Relaxed structures from a DFT study of SiH2CH3 adsorbed on Co/Si-terminated CoSi(100) precovered with 8.5 Cl per nm²

They can include metastable forms and reference structures, such as a clean host or a free molecule. Learned potentials proposed many of the starting structures, and made any amorphous part.

A slab (CCl10Co48H5Si49), relaxed in rev-vdW-DF2 with the first 48 atoms held:
113
Lattice="12.4992 0 0 -3.1248 9.3744 0 0 0 25" pbc="T T F"
Co 0 2.219 6
Co 6.25 2.219 6
Co 3.125 5.344 6
Co 9.374 5.344 6
Co 0 8.469 6
Co 6.25 8.469 6
Si 0.983 0 6.055
Si 7.232 0 6.055
Si 4.107 3.125 6.055
Si 10.357 3.125 6.055
Si 0.983 6.25 6.055
Si 7.232 6.25 6.055
Si 4.687 0.58 6.874
Si 10.937 0.58 6.874
Co 2.468 1.562 6.929
Co 8.718 1.562 6.929
Si 1.562 3.704 6.874
Si 7.812 3.704 6.874
Co -0.657 4.687 6.929
Co 5.593 4.687 6.929
Si -1.562 6.829 6.874
Si 4.687 6.829 6.874
Co 2.468 7.812 6.929
Co 8.718 7.812 6.929
Co 4.687 2.468 8.21
Co 10.937 2.468 8.21
Co 1.562 5.593 8.21
Co 7.812 5.593 8.21
Co -1.562 8.718 8.21
Co 4.687 8.718 8.21
Si 0.58 1.562 8.264
Si 6.829 1.562 8.264
Si 3.704 4.687 8.264
Si 9.954 4.687 8.264
Si 0.58 7.812 8.264
Si 6.829 7.812 8.264
Co 5.344 0 9.139
Co 11.594 0 9.139
Si 3.125 0.983 9.084
Si 9.374 0.983 9.084
Co 2.219 3.125 9.139
Co 8.469 3.125 9.139
Si 0 4.107 9.084
Si 6.25 4.107 9.084
Co -0.906 6.25 9.139
Co 5.344 6.25 9.139
Si 3.125 7.232 9.084
Si 9.374 7.232 9.084
Co 0.009 2.225 10.399
Co 6.262 2.227 10.408
Co 3.141 5.344 10.412
Co 9.366 5.346 10.427
Co 0.004 8.456 10.429
Co 6.236 8.46 10.429
Si 4.106 3.107 10.477
Si 10.352 3.109 10.476
Si 0.992 6.237 10.483
Si 7.229 6.224 10.534
Si -2.138 9.367 10.492
Si 4.098 9.359 10.525
Si 10.906 0.566 11.332
Co 2.482 1.533 11.288
Co 8.738 1.527 11.305
Si 1.578 3.673 11.31
Si 7.839 3.688 11.327
Co -0.637 4.637 11.3
Co 5.64 4.62 11.349
Si -1.535 6.787 11.311
Si 4.701 6.783 11.304
Co 2.511 7.761 11.348
Co 8.742 7.787 11.333
Si 4.637 0.513 11.367
Co 4.746 2.429 12.551
Co 11.019 2.478 12.57
Co 1.579 5.567 12.571
Co -1.556 8.656 12.617
Si 6.878 1.544 12.707
Si 0.629 1.596 12.701
Si 9.994 4.643 12.73
Si 6.836 7.87 12.684
Co 4.654 8.605 12.692
Si 3.715 4.673 12.762
Co 7.866 5.622 12.778
Si 0.642 7.738 12.783
Co 2.295 3.053 13.414
Co 8.536 3.06 13.408
Co -0.867 6.102 13.401
Co 5.412 6.106 13.395
Co 2.263 9.243 13.438
Co 8.517 9.313 13.423
Si 9.443 7.148 13.524
Si 6.336 3.906 13.623
Si 0.156 4.016 13.721
Si 3.189 7.011 13.689
Si 3.725 1.397 14.284
Si 9.966 1.395 14.261
Cl -0.949 9.3 14.761
Cl 5.233 9.344 14.841
H 5.397 6.345 14.945
Si 7.098 6.319 14.958
H 7.301 7.789 15.098
Cl -1.994 6.493 15.388
Cl 5.119 0.354 15.664
Cl 11.504 0.545 15.673
Cl 2.791 2.835 15.665
Cl 9.131 2.874 15.673
Cl 5.895 3.505 15.672
Cl 2.775 6.57 15.729
Cl -0.16 3.882 15.812
C 7.548 5.801 16.713
H 8.037 4.83 16.826
H 8.197 6.595 17.111
H 6.608 5.79 17.287

A slab (CCl10Co48H5Si49), relaxed in rev-vdW-DF2 with the first 48 atoms held:
113
Lattice="12.4992 0 0 -3.1248 9.3744 0 0 0 25" pbc="T T F"
Co 0 2.219 6
Co 6.25 2.219 6
Co 3.125 5.344 6
Co 9.374 5.344 6
Co 0 8.469 6
Co 6.25 8.469 6
Si 0.983 0 6.055
Si 7.232 0 6.055
Si 4.107 3.125 6.055
Si 10.357 3.125 6.055
Si 0.983 6.25 6.055
Si 7.232 6.25 6.055
Si 4.687 0.58 6.874
Si 10.937 0.58 6.874
Co 2.468 1.562 6.929
Co 8.718 1.562 6.929
Si 1.562 3.704 6.874
Si 7.812 3.704 6.874
Co -0.657 4.687 6.929
Co 5.593 4.687 6.929
Si -1.562 6.829 6.874
Si 4.687 6.829 6.874
Co 2.468 7.812 6.929
Co 8.718 7.812 6.929
Co 4.687 2.468 8.21
Co 10.937 2.468 8.21
Co 1.562 5.593 8.21
Co 7.812 5.593 8.21
Co -1.562 8.718 8.21
Co 4.687 8.718 8.21
Si 0.58 1.562 8.264
Si 6.829 1.562 8.264
Si 3.704 4.687 8.264
Si 9.954 4.687 8.264
Si 0.58 7.812 8.264
Si 6.829 7.812 8.264
Co 5.344 0 9.139
Co 11.594 0 9.139
Si 3.125 0.983 9.084
Si 9.374 0.983 9.084
Co 2.219 3.125 9.139
Co 8.469 3.125 9.139
Si 0 4.107 9.084
Si 6.25 4.107 9.084
Co -0.906 6.25 9.139
Co 5.344 6.25 9.139
Si 3.125 7.232 9.084
Si 9.374 7.232 9.084
Co 0.006 2.208 10.401
Co 6.26 2.234 10.408
Co 3.154 5.345 10.399
Co 9.355 5.355 10.44
Co -0.003 8.453 10.428
Co 6.24 8.463 10.434
Si 4.109 3.106 10.473
Si 10.346 3.106 10.471
Si 0.994 6.245 10.46
Si -2.143 9.344 10.516
Si 4.101 9.368 10.522
Si 7.225 6.234 10.554
Si 10.898 0.564 11.345
Co 2.479 1.523 11.292
Co 8.73 1.539 11.309
Si 1.599 3.66 11.279
Si 7.832 3.708 11.33
Co -0.638 4.621 11.29
Si -1.531 6.782 11.32
Si 4.694 6.8 11.296
Co 2.51 7.775 11.334
Si 4.634 0.52 11.357
Co 5.63 4.63 11.352
Co 8.751 7.781 11.38
Co 1.602 5.563 12.509
Co 4.73 2.43 12.553
Co 11.014 2.499 12.567
Si 0.629 1.538 12.692
Si 6.868 1.558 12.705
Si 9.958 4.707 12.734
Si 6.837 7.867 12.714
Co -1.584 8.613 12.683
Co 4.655 8.627 12.69
Si 3.708 4.656 12.768
Co 7.821 5.653 12.833
Si 0.639 7.736 12.754
Co 2.261 3.04 13.419
Co 8.524 3.1 13.408
Co -0.825 6.09 13.381
Co 5.365 6.118 13.384
Co 2.239 9.258 13.432
Co 8.497 9.324 13.43
Si 0.159 3.97 13.494
Si 6.321 3.93 13.621
Si 3.168 7.028 13.663
Si 9.496 7.09 13.69
Si 3.654 1.385 14.268
Si 9.95 1.467 14.273
Cl 8.325 0.047 14.85
Cl -0.966 9.244 14.8
H 5.232 6.399 14.897
Si 6.934 6.372 15.037
H 7.176 7.844 15.096
Cl -0.414 4.803 15.417
Cl 5.816 3.454 15.631
Cl 5.059 0.377 15.659
Cl 11.477 0.677 15.671
Cl 2.61 2.847 15.677
Cl 9.117 2.99 15.679
Cl 2.724 6.596 15.702
Cl 9.703 6.963 15.839
C 7.022 5.866 16.856
H 7.669 5.005 17.058
H 6.004 5.638 17.2
H 7.411 6.747 17.386

A slab (CCl10Co48H5Si49), relaxed in rev-vdW-DF2 with the first 48 atoms held:
113
Lattice="12.4992 0 0 -3.1248 9.3744 0 0 0 25" pbc="T T F"
Co 0 2.219 6
Co 6.25 2.219 6
Co 3.125 5.344 6
Co 9.374 5.344 6
Co 0 8.469 6
Co 6.25 8.469 6
Si 0.983 0 6.055
Si 7.232 0 6.055
Si 4.107 3.125 6.055
Si 10.357 3.125 6.055
Si 0.983 6.25 6.055
Si 7.232 6.25 6.055
Si 4.687 0.58 6.874
Si 10.937 0.58 6.874
Co 2.468 1.562 6.929
Co 8.718 1.562 6.929
Si 1.562 3.704 6.874
Si 7.812 3.704 6.874
Co -0.657 4.687 6.929
Co 5.593 4.687 6.929
Si -1.562 6.829 6.874
Si 4.687 6.829 6.874
Co 2.468 7.812 6.929
Co 8.718 7.812 6.929
Co 4.687 2.468 8.21
Co 10.937 2.468 8.21
Co 1.562 5.593 8.21
Co 7.812 5.593 8.21
Co -1.562 8.718 8.21
Co 4.687 8.718 8.21
Si 0.58 1.562 8.264
Si 6.829 1.562 8.264
Si 3.704 4.687 8.264
Si 9.954 4.687 8.264
Si 0.58 7.812 8.264
Si 6.829 7.812 8.264
Co 5.344 0 9.139
Co 11.594 0 9.139
Si 3.125 0.983 9.084
Si 9.374 0.983 9.084
Co 2.219 3.125 9.139
Co 8.469 3.125 9.139
Si 0 4.107 9.084
Si 6.25 4.107 9.084
Co -0.906 6.25 9.139
Co 5.344 6.25 9.139
Si 3.125 7.232 9.084
Si 9.374 7.232 9.084
Co 0.017 2.228 10.398
Co 6.264 2.23 10.409
Co 3.144 5.345 10.405
Co 9.368 5.348 10.441
Co 0.001 8.44 10.438
Co 6.23 8.46 10.426
Si 4.113 3.109 10.472
Si 10.351 3.119 10.473
Si 0.992 6.249 10.473
Si 7.223 6.226 10.536
Si -2.132 9.353 10.492
Si 4.096 9.365 10.525
Si 10.898 0.573 11.312
Co 2.485 1.53 11.278
Co 8.732 1.536 11.307
Si 1.607 3.682 11.271
Si 7.837 3.692 11.329
Si -1.536 6.775 11.343
Si 4.694 6.794 11.302
Co 2.506 7.771 11.347
Co 8.742 7.79 11.327
Si 4.633 0.514 11.361
Co 5.633 4.628 11.354
Co -0.661 4.667 11.355
Co 4.737 2.429 12.546
Co 1.568 5.577 12.546
Co 11.013 2.479 12.557
Co -1.57 8.604 12.64
Si 0.641 1.534 12.679
Si 6.87 1.546 12.71
Si 6.819 7.887 12.685
Co 4.64 8.621 12.697
Si 3.71 4.683 12.772
Si 9.967 4.671 12.761
Co 7.84 5.629 12.79
Si 0.63 7.724 12.793
Co 2.289 3.044 13.373
Co 8.521 3.077 13.417
Co 5.392 6.126 13.394
Co 2.24 9.25 13.438
Co 8.486 9.347 13.401
Si 0.169 3.897 13.463
Si 9.326 7.208 13.531
Si 6.315 3.914 13.615
Co -0.907 6.069 13.67
Si 3.179 7.028 13.682
Si 9.944 1.419 14.247
Si 3.692 1.405 14.272
Cl -0.956 9.296 14.771
H 5.343 6.367 14.941
Cl 5.225 9.372 14.861
Si 7.035 6.316 14.994
H 7.297 7.774 15.162
Cl -0.205 4.496 15.487
Cl 10.215 6.71 15.481
Cl 2.672 2.855 15.649
Cl 5.832 3.483 15.649
Cl 5.083 0.38 15.667
Cl 11.518 0.612 15.654
Cl 9.155 2.922 15.684
Cl 2.769 6.6 15.73
C 7.397 5.757 16.762
H 7.903 4.795 16.876
H 8.002 6.555 17.215
H 6.427 5.705 17.28

A slab (CCl10Co48H5Si49), relaxed in rev-vdW-DF2 with the first 48 atoms held:
113
Lattice="12.4992 0 0 -3.1248 9.3744 0 0 0 25" pbc="T T F"
Co 0 2.219 6
Co 6.25 2.219 6
Co 3.125 5.344 6
Co 9.374 5.344 6
Co 0 8.469 6
Co 6.25 8.469 6
Si 0.983 0 6.055
Si 7.232 0 6.055
Si 4.107 3.125 6.055
Si 10.357 3.125 6.055
Si 0.983 6.25 6.055
Si 7.232 6.25 6.055
Si 4.687 0.58 6.874
Si 10.937 0.58 6.874
Co 2.468 1.562 6.929
Co 8.718 1.562 6.929
Si 1.562 3.704 6.874
Si 7.812 3.704 6.874
Co -0.657 4.687 6.929
Co 5.593 4.687 6.929
Si -1.562 6.829 6.874
Si 4.687 6.829 6.874
Co 2.468 7.812 6.929
Co 8.718 7.812 6.929
Co 4.687 2.468 8.21
Co 10.937 2.468 8.21
Co 1.562 5.593 8.21
Co 7.812 5.593 8.21
Co -1.562 8.718 8.21
Co 4.687 8.718 8.21
Si 0.58 1.562 8.264
Si 6.829 1.562 8.264
Si 3.704 4.687 8.264
Si 9.954 4.687 8.264
Si 0.58 7.812 8.264
Si 6.829 7.812 8.264
Co 5.344 0 9.139
Co 11.594 0 9.139
Si 3.125 0.983 9.084
Si 9.374 0.983 9.084
Co 2.219 3.125 9.139
Co 8.469 3.125 9.139
Si 0 4.107 9.084
Si 6.25 4.107 9.084
Co -0.906 6.25 9.139
Co 5.344 6.25 9.139
Si 3.125 7.232 9.084
Si 9.374 7.232 9.084
Si 0.986 0.006 10.44
Co 0.028 2.234 10.413
Co 6.256 2.213 10.421
Co 9.37 5.337 10.417
Co 3.111 5.369 10.416
Co 0.018 8.463 10.41
Co 6.233 8.455 10.418
Si 4.093 3.146 10.496
Si 10.366 3.116 10.472
Si 7.231 6.237 10.503
Si 4.103 9.354 10.524
Si 0.99 6.223 10.562
Si 10.897 0.545 11.326
Si 4.687 0.571 11.299
Co 2.493 1.528 11.318
Co 8.741 1.538 11.293
Si 7.858 3.701 11.291
Co -0.617 4.643 11.342
Co 5.622 4.651 11.291
Si -1.555 6.76 11.324
Si 4.686 6.774 11.305
Co 8.737 7.785 11.291
Si 1.595 3.704 11.35
Co 2.461 7.777 11.471
Co -1.564 8.688 12.494
Co 10.984 2.437 12.562
Co 4.698 2.48 12.572
Si 0.606 1.516 12.732
Si 6.911 1.522 12.722
Si 9.999 4.657 12.736
Co 7.903 5.653 12.726
Si 0.523 7.898 12.742
Si 6.876 7.853 12.69
Co 4.684 8.616 12.677
Co 1.632 5.546 12.775
Si 6.347 3.94 13.341
Si 3.759 4.605 13.257
Co 2.248 2.958 13.425
Co 8.479 3.097 13.414
Co 5.46 6.075 13.39
Co 8.54 9.27 13.429
Co 5.285 0.029 13.451
Co -0.927 6.134 13.516
Si 9.454 7.207 13.526
Si 3.06 0.801 13.706
Si 0.037 3.841 13.672
Si 3.351 7.098 13.694
Si 9.978 1.405 14.269
Cl 0.828 6.457 14.843
Cl 5.372 9.287 14.785
H 5.414 6.356 14.889
Si 7.082 5.988 14.986
Cl 5.621 1.248 15.233
Cl 3.177 3.85 15.354
Cl 10.264 6.459 15.462
H 7.492 7.309 15.544
Cl 11.48 0.408 15.636
Cl 2.466 0.408 15.699
Cl 9.1 2.826 15.68
Cl -0.182 3.612 15.768
Cl 3.364 7.295 15.849
H 6.594 3.86 16.312
C 6.942 4.885 16.5
H 7.877 4.859 17.075
H 6.179 5.398 17.114

A slab (Cl10Co48Si48), relaxed in rev-vdW-DF2 with the first 48 atoms held:
106
Lattice="12.4992 0 0 -3.1248 9.3744 0 0 0 25" pbc="T T F"
Co 0 2.219 6
Co 6.25 2.219 6
Co 3.125 5.344 6
Co 9.374 5.344 6
Co 0 8.469 6
Co 6.25 8.469 6
Si 0.983 0 6.055
Si 7.232 0 6.055
Si 4.107 3.125 6.055
Si 10.357 3.125 6.055
Si 0.983 6.25 6.055
Si 7.232 6.25 6.055
Si 4.687 0.58 6.874
Si 10.937 0.58 6.874
Co 2.468 1.562 6.929
Co 8.718 1.562 6.929
Si 1.562 3.704 6.874
Si 7.812 3.704 6.874
Co -0.657 4.687 6.929
Co 5.593 4.687 6.929
Si -1.562 6.829 6.874
Si 4.687 6.829 6.874
Co 2.468 7.812 6.929
Co 8.718 7.812 6.929
Co 4.687 2.468 8.21
Co 10.937 2.468 8.21
Co 1.562 5.593 8.21
Co 7.812 5.593 8.21
Co -1.562 8.718 8.21
Co 4.687 8.718 8.21
Si 0.58 1.562 8.264
Si 6.829 1.562 8.264
Si 3.704 4.687 8.264
Si 9.954 4.687 8.264
Si 0.58 7.812 8.264
Si 6.829 7.812 8.264
Co 5.344 0 9.139
Co 11.594 0 9.139
Si 3.125 0.983 9.084
Si 9.374 0.983 9.084
Co 2.219 3.125 9.139
Co 8.469 3.125 9.139
Si 0 4.107 9.084
Si 6.25 4.107 9.084
Co -0.906 6.25 9.139
Co 5.344 6.25 9.139
Si 3.125 7.232 9.084
Si 9.374 7.232 9.084
Co 0.003 2.219 10.406
Co 6.261 2.21 10.409
Co 3.136 5.356 10.413
Co 9.405 5.351 10.399
Co 0.004 8.463 10.441
Co 6.243 8.46 10.436
Si 4.106 3.1 10.476
Si 10.359 3.098 10.481
Si 0.985 6.249 10.486
Si 7.242 6.247 10.468
Si 4.104 9.347 10.537
Si -2.138 9.371 10.507
Co 2.484 1.538 11.303
Co 8.733 1.53 11.307
Si 1.565 3.673 11.309
Si 7.846 3.667 11.293
Co -0.644 4.635 11.314
Co 5.629 4.625 11.303
Si -1.535 6.792 11.328
Si 4.715 6.785 11.322
Co 8.744 7.804 11.308
Si 4.638 0.544 11.375
Si 10.888 0.544 11.361
Co 2.504 7.781 11.365
Co 7.864 5.594 12.543
Co 4.774 2.49 12.579
Co 10.998 2.451 12.595
Co 1.55 5.576 12.571
Co -1.57 8.659 12.649
Si 6.891 1.533 12.721
Si 0.621 1.581 12.724
Si 9.972 4.639 12.723
Si 3.688 4.709 12.704
Co 4.645 8.585 12.722
Si 0.622 7.749 12.8
Si 6.864 7.752 12.758
Co 2.293 3.079 13.41
Co 8.509 3.057 13.442
Co -0.901 6.106 13.427
Co 5.376 6.1 13.403
Co 2.254 9.289 13.438
Si 6.406 3.997 13.514
Si 9.375 7.133 13.509
Co 8.477 9.269 13.46
Si 0.139 4.007 13.712
Si 3.135 7.042 13.687
Si 9.905 1.382 14.287
Si 3.737 1.465 14.297
Cl -0.916 9.338 14.824
Cl 5.283 9.214 14.859
Cl 5.792 4.939 15.424
Cl 10.314 6.468 15.394
Cl 11.399 0.419 15.685
Cl 5.235 0.591 15.665
Cl 8.961 2.858 15.702
Cl 2.901 2.969 15.665
Cl 2.767 6.692 15.741
Cl -0.218 3.825 15.792
